Computed values

Task: estimate the HSE06 on r2SCAN geometries result for a Zn atom (bonded to 5 O; 3.45 Å from the defect) at an O vacancy holding one H (charge +1; as H on metal; the missing O was bonded to 1 Ga and 3 Zn; nearest metals Ga at 1.7 Å, Zn at 2.0 Å, Zn at 2.3 Å, Zn at 2.4 Å and Zn at 3.4 Å) in amorphous Ga-Zn oxide (Ga:Zn = 1:5) (remark: such values missed their lab check; a learned potential made the glass).
Answer: ⁶⁷Zn quadrupole coupling constant (C_Q) -11.6 MHz

Task: estimate the LAK on r2SCAN geometries result for a Zn atom (bonded to 4 O; 3.25 Å from the defect) at interstitial H (charge -1; as H on metal; nearest metals Zn at 1.6 Å, Zn at 1.7 Å, Zn at 2.9 Å, Zn at 3.2 Å and Zn at 3.2 Å) in amorphous In-Zn oxide (In:Zn = 1:5) (remark: such values missed their lab check; a learned potential made the glass; usually not the lowest form at this charge; includes a lasting rearrangement of the glass).
Answer: ⁶⁷Zn quadrupole coupling constant (C_Q) 27.6 MHz

Q: What does HSE06 on r2SCAN geometries give for a Zn atom (with a share of the trapped electrons; neighbours O at 1.92, 2.22 and 2.30 Å; nearest metal Zn at 2.39 Å; 1.66 Å from the defect) at an O vacancy holding one H (charge -1; as H on metal; the missing O was bonded to 1 Ga and 3 Zn; nearest metals Zn at 1.7 Å, Ga at 1.7 Å, Zn at 1.8 Å, Zn at 2.1 Å and Zn at 3.7 Å) in Ga-Zn-O in the amorphous phase (Ga:Zn at. ratio 1:1) (remark: such values missed their lab check; a learned potential made the glass; it may ionize in a larger cell; metals trap two of the electrons)?
A: The ⁶⁷Zn quadrupole coupling constant (C_Q) is -35.6 MHz and the EFG asymmetry parameter η is 0.28.

Task: estimate the LAK on r2SCAN geometries result for a Zn atom (bonded to 4 O; 3.42 Å from the defect) at interstitial H (charge -1; as H on metal; nearest metals Ga at 1.6 Å, Ga at 2.4 Å, Zn at 3.0 Å, Zn at 3.2 Å and Zn at 3.3 Å) in Ga-Zn-O in the amorphous phase (Ga:Zn at. ratio 1:2) (remark: such values missed their lab check; a learned potential made the glass; usually not the lowest form at this charge; includes a lasting rearrangement of the glass).
Answer: ⁶⁷Zn quadrupole coupling constant (C_Q) 15.2 MHz